{"formula": "CdSiCl6", "sg": "R-3, no. 148", "xc": "r²SCAN", "mass density [g cm⁻³]": 3.283, "mean NN distance [Å]": 2.281, "cell length a [Å]": 6.102, "lattice parameter c [Å]": 16.62, "average distance from the Cl site to its first coordination shell [Å]": 2.226}
{"formula": "KNa2AuS2", "sg": "Pnnm, no. 58", "xc": "GGA-PBEsol", "mass density [g cm⁻³]": 3.450, "mean NN distance [Å]": 2.572, "cell length a [Å]": 6.794, "unit-cell parameter b [Å]": 10.69, "lattice parameter c [Å]": 4.588, "average S-site bond length (4 nearest neighbors) [Å]": 2.593}
{"formula": "Sc3Zn2Al", "sg": "P-3m1, no. 164", "xc": "r²SCAN", "mass density [g cm⁻³]": 4.313, "mean NN distance [Å]": 2.877, "cell length a [Å]": 4.733, "lattice parameter c [Å]": 5.807, "average Al-site bond length (8 nearest neighbors) [Å]": 2.916}
{"formula": "Sn4Te5", "sg": "I4/m, no. 87", "xc": "GGA-PBEsol", "mass density [g cm⁻³]": 6.501, "mean NN distance [Å]": 2.998, "cell length a [Å]": 9.610, "lattice parameter c [Å]": 6.156, "average distance from the Te site to its first coordination shell [Å]": 3.072}
{"formula": "W4PdSi5", "sg": "P4/mmm, no. 123", "xc": "r²SCAN", "mass density [g cm⁻³]": 11.65, "mean NN distance [Å]": 2.612, "cell length a [Å]": 3.091, "lattice parameter c [Å]": 14.65, "average W-site bond length (8 nearest neighbors) [Å]": 2.617}
{"formula": "Rb4ZnSb2", "sg": "R-3m, no. 166", "xc": "r²SCAN", "mass density [g cm⁻³]": 3.230, "mean NN distance [Å]": 3.204, "cell length a [Å]": 6.255, "lattice parameter c [Å]": 29.62, "average distance from the Rb site to its first coordination shell [Å]": 4.115}
{"formula": "MgHg4SeTe4", "sg": "Imm2, no. 44", "xc": "r²SCAN", "mass density [g cm⁻³]": 6.934, "mean NN distance [Å]": 2.787, "cell length a [Å]": 4.597, "unit-cell parameter b [Å]": 4.599, "lattice parameter c [Å]": 32.08, "average Hg-site bond length (4 nearest neighbors) [Å]": 2.807}
{"formula": "CuFe", "sg": "Cmmm, no. 65", "xc": "GGA-PBEsol", "mass density [g cm⁻³]": 8.815, "mean NN distance [Å]": 2.488, "cell length a [Å]": 3.632, "unit-cell parameter b [Å]": 10.40, "lattice parameter c [Å]": 3.573, "average Cu-site bond length (12 nearest neighbors) [Å]": 2.516}